First-principles data

Within rev-vdW-DF2, FeMnSe₂ (space group P4̄m2) (-1.5% [001] uniaxial strain) is found to have a net magnetic moment μ of 0.71 μB/atom.

Within DFT-r2SCAN, ZrNbFe2Ir2Ga2 (space group P-4m2) is found to have a net magnetic moment μ of 0.13 μB/atom.

Within DFT-PBEsol, Mn₃Ge (space group P6₃/mmc) (+2.4% [11̄00] uniaxial strain) is found to have a net magnetic moment μ of 1.11 μB/atom. Measurements on unstrained Mn3Ge (D0_22, I4/mmm) find a saturation moment per atom of 0.23 μB (298 K, composition Mn3.4Ge).

RbMnSe2 (space group I-4m2) was studied in DFT-HSE06, where its net magnetic moment μ equals 1.00 μB/atom.

Within HISS, Au₅PtCoFe (space group Pmm2) is found to have a net magnetic moment μ of 0.78 μB/atom.

TiMnF₆ (space group P1̄) (-1% (010) biaxial strain) was studied in HSE12s, where its net magnetic moment μ equals 0.00 μB/atom.

CoMnCaBaO₅ (space group I4/mmm) was studied in DFT-PBEsol, where its net magnetic moment μ equals 0.53 μB/atom.

Rh₂UGe₂ (space group I4/mmm) (+2.4% uniaxial deformation along [100], cell otherwise fixed) was studied in DFT-HSE06, where its net magnetic moment μ equals 0.00 μB/atom.

Fe₂WCSn (space group P4/mmm) was studied in LAK, where its net magnetic moment μ equals 0.81 μB/atom.

Ti2AuAg (space group Pmm2) was studied in DFT (LDA), where its net magnetic moment μ equals 0.25 μB/atom.

Within rVV10, TaMnSe₃ (space group P2₁/m) is found to have a net magnetic moment μ of 0.00 μB/atom.

Within DFT-r2SCAN, NiPd (space group Cmcm) (collinear AFM, moments changing sign from one (001) plane to the next) is found to have a net magnetic moment μ of 0.00 μB/atom.